| Crystal | Space group | Functional | ΔE_hull [meV atom⁻¹] | Atomisation energy per atom [eV/atom] | Calculated density [g/cm3] | DFT+SOC formation energy [eV/atom] |
|---|---|---|---|---|---|---|
| Cs2SrPa2S7 | I4/mmm | r²SCAN+rVV10 | 84 | 5.10 | 4.59 | -1.880 |